| formula | symmetry | case | method | remark | net spin moment of the cell [μB] | largest spin moment on one atom [μB] |
|---|---|---|---|---|---|---|
| Ga2AlN3 | P3m1 | neutral N vacancy (site 5 of 6), 36-atom cell | PBE | - | 1 | 0.116 |
| In3GaAs4 | Amm2 | neutral As vacancy (next to 2 Ga and 2 In), 32-atom cell | r2SCAN+D3(BJ)-ATM | doubtful | 0.404 | 0.048 |
| WMoS2Te2 | P-6m2, hexagonal | phosphorus-on-sulfur substitution, 1/8 substitution | PBE+rVV10L | doubtful | 0.250 | 0.036 |
| strontium lanthanum gallate | I4mm, tetragonal | neutral gallium vacancy, 35-atom host supercell | WC | - | 3 | 0.324 |
| zinc orthosilicate-II | - | neutral silicon vacancy, 28-atom host supercell | PBE+D3 | - | 4 | 0.863 |
| ScGa2AlO6 | R3, rhombohedral | nitrogen-on-oxygen substitution (site 2 of 2), N doping level: 16.7% | LDA | - | 1 | 0.700 |
| Cd5SSe4 | Cm | Ag substituting for Cd (site 2 of 5), 1 in 15 | WC | doubtful | 0.265 | 0.035 |
| alpha-LaS2 | P21/c | Sb substituting for S (next to 5 La), 1 in 16 | WC | doubtful: the moment doesn't fit the electron count, so bands are partly filled on this k-mesh | 0.777 | 0.395 |